Computed values

| Compound | Space group | System | Functional | Remark | Calculated minimum direct band gap [eV] | experiment |
|---|---|---|---|---|---|---|
| rhombohedral BaTiO3 | - | +1.6% biaxial strain parallel to (0001) | HSE06 | - | 4.657 | unstrained BaTiO3 (tetragonal, P4mm): smallest direct gap = 3.13 eV (single crystal, 298 K, from k^2 extrapolation, optical absorption edge) |
| 2H-WTe2 | P63/mmc | - | PBE0 | - | 2.197 | - |
| Bi2TeI | R-3m | -3.6% biaxial strain in the (0001) plane, other dimensions held | HSE06+D3(BJ) | doubtful: the step to a band edge, which was taken from another method's bands, may not hold here | 0.320 | - |
| indium gallium nitride (In2GaN3) | Imm2, orthorhombic | - | r2SCAN | - | 0.348 | - |